Simulation summary

Nb$_{2}$AlC MAX phase (P6$_{3}$/mmc) was studied in TM, where its density of electronic states g(E) within roughly 0.2 eV on either side of the Fermi level equals 0.394 states/eV per atom.

Within SCAN, V$_{3}$Pb (Pm-3n) (at the lattice parameters of V$_{3}$Pt) is found to have a density of electronic states g(E) within roughly 0.2 eV on either side of the Fermi level of 1.125 states/eV per atom.

RuPtNiAl$_{3}$ (P4mm) was studied in LDA+SOC, where its density of electronic states g(E) within roughly 0.2 eV on either side of the Fermi level equals 0.299 states/eV per atom.

Within MS-B86bl, BaAu$_{2}$Ni (R-3m) is found to have a density of electronic states g(E) within roughly 0.2 eV on either side of the Fermi level of 0.592 states/eV per atom and a mean magnitude of the group velocity on the Fermi surface of 4.758 10⁵ m/s.

Within rSCAN, In3Al2NSb4 (R3m) is found to have a density of electronic states g(E) within roughly 0.2 eV on either side of the Fermi level of 0.132 states/eV per atom.

HfTiNS (R3m) was studied in HSE06 hybrid DFT, where its density of electronic states g(E) within roughly 0.2 eV on either side of the Fermi level equals 0.482 states/eV per atom and its mean magnitude of the group velocity on the Fermi surface equals 5.177 10⁵ m/s.

Within r2SCAN meta-GGA, CeZrPd2Sb2 (P-3m1) (remark: not the ground state) is found to have a density of electronic states g(E) within roughly 0.2 eV on either side of the Fermi level of 1.751 states/eV per atom, a spin polarisation in the vicinity of the Fermi level of 69.22 % and a highest spin magnetic moment among all atomic sites of 0.910 μ_B.

AlLa$_{2}$ (C2/c) was studied in HSE06 hybrid DFT, where its density of electronic states g(E) within roughly 0.2 eV on either side of the Fermi level equals 0.883 states/eV per atom.

Pd$_{2}$B (Pnnm) (+2% axial strain in the [001] direction) was studied in r2SCAN meta-GGA, where its density of electronic states g(E) within roughly 0.2 eV on either side of the Fermi level equals 0.265 states/eV per atom, its elastic strain energy equals 2.585 meV atom⁻¹ and its σ (uniaxial, tension positive) equals 3.265 GPa.

Nb$_{3}$Pd (Cmmm) was studied in TPSS (remark: doubtful), where its density of electronic states g(E) within roughly 0.2 eV on either side of the Fermi level equals 0.865 states/eV per atom.

Within HSE06 hybrid DFT, Sr$_{2}$PtCu$_{3}$ (R-3m) (at the lattice parameters of Sr$_{2}$PtPd$_{3}$) is found to have a density of electronic states g(E) within roughly 0.2 eV on either side of the Fermi level of 0.339 states/eV per atom.

Within SCAN+rVV10, Ir3Zn (P4/mmm) is found to have a density of electronic states g(E) within roughly 0.2 eV on either side of the Fermi level of 0.587 states/eV per atom and a mean magnitude of the group velocity on the Fermi surface of 5.758 10⁵ m/s.

NiAgIn4 (P4/mmm) (at 6 GPa) was studied in AM05, where its density of electronic states g(E) within roughly 0.2 eV on either side of the Fermi level equals 0.342 states/eV per atom.

Ta2RuNi (P4/mmm) was studied in BEEF-vdW, where its density of electronic states g(E) within roughly 0.2 eV on either side of the Fermi level equals 0.896 states/eV per atom and its mean magnitude of the group velocity on the Fermi surface equals 4.599 10⁵ m/s.

V$_{2}$Cu$_{3}$ (I4/mmm) was studied in r2SCAN meta-GGA, where its density of electronic states g(E) within roughly 0.2 eV on either side of the Fermi level equals 0.917 states/eV per atom.

Within mBEEF, V$_{3}$Cu (Cmmm) is found to have a density of electronic states g(E) within roughly 0.2 eV on either side of the Fermi level of 0.908 states/eV per atom and a mean magnitude of the group velocity on the Fermi surface of 3.325 10⁵ m/s.

Within DFT (PBEsol), Sr$_{2}$AgCd (Amm2) is found to have a density of electronic states g(E) within roughly 0.2 eV on either side of the Fermi level of 0.681 states/eV per atom, a mean magnitude of the group velocity on the Fermi surface of 4.315 10⁵ m/s, a G$_{H}$ of 12.44 GPa, a Young's modulus (Voigt–Reuss–Hill average) of 32.60 GPa, a ν$_{H}$ of 0.310 and a speed of sound (longitudinal, polycrystalline) of 2.977 km/s.

Within vdW-DF-cx, Ni$_{5}$PTe$_{2}$ (I4/mmm) is found to have a density of electronic states g(E) within roughly 0.2 eV on either side of the Fermi level of 0.622 states/eV per atom.

T′-lanthanum cuprate (I4/mmm) ((110) plane strained biaxially by +1%) was studied in OFR2, where its density of electronic states g(E) within roughly 0.2 eV on either side of the Fermi level equals 0.117 states/eV per atom.

ScHfMo$_{4}$ (F-43m) was studied in HISS, where its density of electronic states g(E) within roughly 0.2 eV on either side of the Fermi level equals 0.581 states/eV per atom, its G$_{H}$ equals 69.70 GPa, its Young's modulus (Voigt–Reuss–Hill average) equals 187.4 GPa, its elastic tensor component C$_{11}$ equals 274.4 GPa, its elastic tensor component C$_{12}$ equals 163.3 GPa and its elastic tensor component C$_{44}$ equals 81.14 GPa.

MgYScCo$_{2}$ (I-4m2) was studied in r2SCAN meta-GGA, where its density of electronic states g(E) within roughly 0.2 eV on either side of the Fermi level equals 0.548 states/eV per atom.

Within HSE06 hybrid DFT, NiAs-type niobium monosulfide (uniaxial ε_[1-100] = +2%, ε$_{⊥}$ = 0) is found to have a density of electronic states g(E) within roughly 0.2 eV on either side of the Fermi level of 0.551 states/eV per atom, a mean magnitude of the group velocity on the Fermi surface of 6.544 10⁵ m/s, an elastic strain energy of 5.334 meV atom⁻¹ and a σ (uniaxial, tension positive) of 5.535 GPa.

AgSn$_{2}$ (Fm-3m) (under biaxial strain of +1.6% in the (111) plane, other dimensions fixed) was studied in MS-B86bl (remark: doubtful), where its density of electronic states g(E) within roughly 0.2 eV on either side of the Fermi level equals 0.525 states/eV per atom and its mean magnitude of the group velocity on the Fermi surface equals 10.33 10⁵ m/s.

Ag$_{2}$SnSb (R-3m) was studied in r2SCAN meta-GGA (remark: doubtful: it relaxed to a cell whose proportions differ from the given one's by over 8%), where its density of electronic states g(E) within roughly 0.2 eV on either side of the Fermi level equals 0.385 states/eV per atom, its mean magnitude of the group velocity on the Fermi surface equals 10.97 10⁵ m/s, its isotropically averaged Drude plasma energy equals 7.567 eV, its in-plane Drude plasma frequency equals 7.070 eV, its c-axis Drude plasma frequency equals 8.473 eV and its mean ρ$_{0}$ × λ over crystal directions equals 10.09 10⁻¹⁶ Ω m².